h-BN [P63/mmc], vacancy of B, at the measured lattice, charge -1, spin 1, about D3h symmetry, nucleus: N with 3 B at 1.44 to 1.47 Å, 2.45 Å from the atom with the most spin, mean of 6 alike / HSE06 hybrid DFT / ¹⁴N HFC principal value Aii (lowest in magnitude): 4.25 MHz / ¹⁴N principal hyperfine coupling constant (middle by magnitude): 4.25 MHz / A(¹⁴N) principal value (largest in magnitude): 6.89 MHz / core contribution to A_iso(¹⁴N): -0.71 MHz
β-Si3N4 [P6_3/m, No. 176], interstitial H atom adjacent to a C-on-Si substitution, charge 0, spin 1/2, about Cs symmetry, nucleus: N with 1 C at 1.47 Å and 2 Si at 1.77 to 1.80 Å, 1.47 Å from the atom with the most spin, mean of 2 alike / HSE06 hybrid DFT (remark: this charge is never the stable one) / ¹⁴N HFC principal value Aii (lowest in magnitude): 3.76 MHz / ¹⁴N principal hyperfine coupling constant (middle by magnitude): 3.98 MHz / A(¹⁴N) principal value (largest in magnitude): 13.4 MHz / core contribution to A_iso(¹⁴N): -1.95 MHz
GaN, Li-on-Ga substitution, charge -1, spin 1/2, about C3v symmetry, nucleus: N with 3 Ga at 1.88 to 1.90 Å and 1 Li at 1.96 Å, 3.44 Å from the atom with the most spin, mean of 3 alike / HSE06 hybrid DFT / ¹⁴N HFC principal value Aii (lowest in magnitude): 0.70 MHz / ¹⁴N principal hyperfine coupling constant (middle by magnitude): 0.71 MHz / A(¹⁴N) principal value (largest in magnitude): 4.43 MHz / core contribution to A_iso(¹⁴N): -1.14 MHz
GaAs, interstitial N atom, charge 0, spin 1/2, about C2v symmetry, nucleus: N with 1 As at 1.78 Å and 2 Ga at 1.91 to 1.92 Å, part of the defect, 1.78 Å from the atom with the most spin / HSE06 hybrid DFT / ¹⁴N HFC principal value Aii (lowest in magnitude): -0.97 MHz / ¹⁴N principal hyperfine coupling constant (middle by magnitude): -1.78 MHz / A(¹⁴N) principal value (largest in magnitude): 10.9 MHz / core contribution to A_iso(¹⁴N): -3.51 MHz
AlN, N-on-Al antisite defect, charge +3, spin 1/2, about Cs symmetry, nucleus: N with 4 Al at 1.86 to 1.91 Å, 2.9 Å from the atom with the most spin, mean of 2 alike / HSE06 hybrid DFT / ¹⁴N HFC principal value Aii (lowest in magnitude): 1.30 MHz / ¹⁴N principal hyperfine coupling constant (middle by magnitude): 1.31 MHz / A(¹⁴N) principal value (largest in magnitude): 8.12 MHz / core contribution to A_iso(¹⁴N): -2.09 MHz
tetragonal GeO2, interstitial H atom adjacent to a N-on-O substitution, charge +1, spin 1/2, about Cs symmetry, nucleus: N with 3 Ge at 1.90 to 1.95 Å, part of the defect and with the most spin / HSE06 hybrid DFT / ¹⁴N HFC principal value Aii (lowest in magnitude): -7.28 MHz / ¹⁴N principal hyperfine coupling constant (middle by magnitude): -7.67 MHz / A(¹⁴N) principal value (largest in magnitude): 120 MHz / core contribution to A_iso(¹⁴N): -43.4 MHz
quartz (SiO2) [P3_221, No. 154], N-on-O substitution adjacent to a B-on-Si substitution, charge -1, spin 1/2, about C1 symmetry, nucleus: N with 1 B at 1.53 Å and 1 Si at 1.69 Å, part of the defect and with the most spin / HSE06 hybrid DFT / ¹⁴N HFC principal value Aii (lowest in magnitude): -13.9 MHz / ¹⁴N principal hyperfine coupling constant (middle by magnitude): -14.7 MHz / A(¹⁴N) principal value (largest in magnitude): 106 MHz / core contribution to A_iso(¹⁴N): -39.2 MHz
monoclinic HfO2 [P21/c], Al on Hf's site next to N on O's site, charge +1, spin 1/2, on the O site with 3 Hf at a mean 2.08 Å, about C1 symmetry, nucleus: N with 1 O at 1.37 Å, 1 Al at 1.88 Å and 1 Hf at 2.14 Å, part of the defect and with the most spin / HSE06 hybrid DFT (remark: this charge is never the stable one) / ¹⁴N HFC principal value Aii (lowest in magnitude): -5.47 MHz / ¹⁴N principal hyperfine coupling constant (middle by magnitude): -7.81 MHz / A(¹⁴N) principal value (largest in magnitude): 116 MHz / core contribution to A_iso(¹⁴N): -41.0 MHz
Si2N2O [Cmc21], vacancy of Si, charge -3, spin 1/2, about C1 symmetry, nucleus: N with 2 Si at 1.65 to 1.67 Å, with the most spin / HSE06 hybrid DFT / ¹⁴N HFC principal value Aii (lowest in magnitude): 5.81 MHz / ¹⁴N principal hyperfine coupling constant (middle by magnitude): 7.26 MHz / A(¹⁴N) principal value (largest in magnitude): 107 MHz / core contribution to A_iso(¹⁴N): -33.2 MHz
monoclinic InGaZnO4 [P2/m, No. 10], N-on-O substitution adjacent to an Al-on-Zn substitution, Ga and Zn ordered in rows, charge +1, spin 1/2, on the O site with 2 Ga and 2 Zn at a mean 2.03 Å, about Cs symmetry, nucleus: N with 1 Al at 1.91 Å and 2 Ga at 1.96 to 1.97 Å, part of the defect and with the most spin / HSE06 hybrid DFT / ¹⁴N HFC principal value Aii (lowest in magnitude): -8.32 MHz / ¹⁴N principal hyperfine coupling constant (middle by magnitude): -8.91 MHz / A(¹⁴N) principal value (largest in magnitude): 110 MHz / core contribution to A_iso(¹⁴N): -40.1 MHz
diamond cubic Si [Fd-3m], N on Si's site, charge 0, spin 1/2, about C3v symmetry, nucleus: N with 3 Si at 1.84 Å, part of the defect, 3.14 Å from the atom with the most spin / HSE06 hybrid DFT / ¹⁴N HFC principal value Aii (lowest in magnitude): 32.3 MHz / ¹⁴N principal hyperfine coupling constant (middle by magnitude): 32.3 MHz / A(¹⁴N) principal value (largest in magnitude): 38.8 MHz / core contribution to A_iso(¹⁴N): -1.53 MHz